Calculated properties

Co [Fm-3m], free-standing 1.21 nm thick (100) film, 7 atomic layers by PBEsol => optimized spacing between layers 1 and 2, counted from the top surface 1.666 Å, optimized spacing between layers 2 and 3, counted from the top surface 1.752 Å, optimized spacing between layers 3 and 4, counted from the top surface 1.726 Å
reaction CHF2CHF(g) → CHF2(g) + CHF(g), parent molecule: 1,2,2-trifluoroethyl radical by PBE0-D3(BJ)//ωB97X-D3(BJ) (remark: not checked against measurements) => BDE(0 K) 3.96 eV
amorphous In-Ga-Zn-O (In:Ga:Zn = 3:1:1), O atom (neighbours In at 2.10 Å (which has 5 O), In at 2.16 Å (4 O), In at 2.26 Å (6 O), In at 2.45 Å (6 O); 2.27 Å from the defect) at an O vacancy (charge +2; the missing O was bonded to 3 In; nearest metals In at 2.1 Å, In at 2.2 Å, In at 2.3 Å, In at 3.2 Å and In at 3.3 Å), broadening width 1 eV, energies corrected to reproduce the experimental peak in ZnO by r²SCAN with half a core hole (remark: such values missed their lab check; a learned potential made the glass) => oxygen K-edge XAS onset (0.25 Mb cross-section threshold) 530.54 eV, centre of gravity of the oxygen K-edge X-ray absorption spectrum over 528–548 eV 538.20 eV, energy of the 1st of 3 peaks in the oxygen K-edge X-ray absorption spectrum 532.9 eV, E_peak (O K-edge XAS, 2nd of 3 peaks) 538.3 eV, O K-edge absorption peak energy (3rd of 3 peaks) 541.1 eV
the reaction MoO2I2* + B* → MoO2I* + BI* on Mo(110) by harmonic transition-state theory on RPBE//rev-vdW-DF2 => log10 of the forward rate coefficient in s⁻¹ per surface site at 200 °C, for unit coverages of the reactants 1.9, log10 of the forward rate coefficient in s⁻¹ per surface site at 300 °C, for unit coverages of the reactants 3.8, log10 of the forward rate coefficient in s⁻¹ per surface site at 400 °C, for unit coverages of the reactants 5.2
transition state of the gas-phase ligand metathesis of In(CH3)3 with SiH2Cl2 yielding InH(CH3)2 and SiHCl2CH3, on the singlet surface by ωB97X-D3(BJ) => breaking indium–carbon bond distance 2.61 Å, Mayer bond order of the breaking In–C bond 0.23, breaking silicon–hydrogen bond distance 1.63 Å, Mayer bond order of the breaking Si–H bond 0.55, d(In–H) of the forming bond 1.89 Å, Mayer bond order of the developing indium–hydrogen bond 0.37
fcc Rh grain boundary (Σ11, asymmetric tilt, planes (77-1)/(-5-57), rotation axis [1-10]) by RPBE (remark: the same calculation in r2SCAN missed its lab check) => grain boundary energy per unit area 1.143 J/m^2
(0001) face of beta-Si3N4 carrying 6.0 NH2 sites and 6.0 NH sites per nm², band of the antisymmetric deformation of CH3 bonded to N (12 modes per cell) at the reacting site after the step N-H* + Hf(NMe2)4 → N-Hf(NMe2)3* + HNMe2, 1.5 nm² surface cell by rev-vdW-DF2 (remark: not checked against measurements; the product may have lower forms) => infrared intensity I⊥ (per cell, field perpendicular to the surface plane) 23 km/mol
H⁻ + WHCl4⁺ ion-pair channel of gas-phase WH2Cl4 under electron impact by r²SCAN-D4//ωB97X-D3(BJ) (remark: not checked against measurements) => thermochemical threshold at 0 K 9.31 eV